{"formula": "unsupported (001) nanosheet comprising 4 cationic layers of orthorhombic Pca21-HfO2", "case": "c is the polar axis, no adsorbates, in-plane lattice allowed to relax, areas and surface polarity labels refer to the as-cut slab", "xc": "HSE06 on r²SCAN+rVV10 geometries", "remark": "not checked against measurements", "energy of the crystal that it was cut from relative to the bulk monoclinic (P21/c) phase [meV per cation]": 72.4}
{"formula": "unsupported (111) nanosheet comprising 2 cationic layers of orthorhombic Pca21-ZrO2", "case": "polar direction c, O → 2 F exchanges at a density of 4 per 46 Å² per surface, face signs follow the as-cut polarization", "xc": "HSE06 on r²SCAN+rVV10 geometries", "remark": "not checked against measurements", "energy of the crystal that it was cut from relative to the bulk monoclinic (P21/c) phase [meV per cation]": 62.7}